Compound  Symmetry  Case  Method  Result
Zr3TiSb2As2  P3m1  Hf substituting for Zr (site 2 of 3), 1 in 12  r2SCAN  density of states within about 0.4 eV of the Fermi level 0.366 states/eV per atom
Y3BiTe2  C2/m  -  HSE06  density of states within about 0.4 eV of the Fermi level 0.424 states/eV per atom
hexagonal Sc2Al  P63/mmc, #194  In at the Al position (InAl), with 8.33% indium  LDA  density of states within about 0.4 eV of the Fermi level 1.163 states/eV per atom
trigonal HfZr2S6  P-31m, #162  -  LDA  bulk modulus 47 GPa
orthorhombic Nb12Al3Sn  Pmmm, #47  neutral Nb-site vacancy (VNb) (site 3 of 5), 32-atom host supercell, chemical potentials taken from the elemental phases  r2SCAN  defect formation energy 2.5 eV
rhombohedral Na4CdAs2  R-3m, #166  Sn at the As position (SnAs), substituted fraction x = 1/14  Hartree-Fock  net spin moment of the cell 1 μB; largest spin moment on one atom 0.346 μB
Cs2CuAuBr6  I4/mmm  (100) surface, 7.5 Å film  HISS+SOC  computed band gap 2.3 eV
tetragonal Sr4CaZn  P4/mmm, #123  -  PET-OMat-S (machine-learned potential)  elastic constant C44 10.65 GPa; Poisson's ratio (Hill average) 0.249; longitudinal speed of sound in a polycrystal 3.046 km/s; transverse speed of sound in a polycrystal 1.761 km/s; elastic Debye temperature 164.9 K
hexagonal Nb2Co3Sn  P63/mmc, #194  (10-10)-oriented surface, slab thickness = 12.9 Å  r2SCAN  surface energy 2.6 J/m²
rhombohedral Hf2CSe  R3m, #160  (11-20)-oriented surface, slab thickness = 10.1 Å  HSE03  work function 3.8 eV
monoclinic Pt3SSe2Te3  Cm, #8  neutral Se-on-Te antisite defect (SeTe) (site 1 of 3), 27-atom simulation cell  v2-sregTM  density of states within about 0.4 eV of the Fermi level 0.289 states/eV per atom
hexagonal CdB2  P6/mmm, #191  -  OFR2  volume 11 Å³ per atom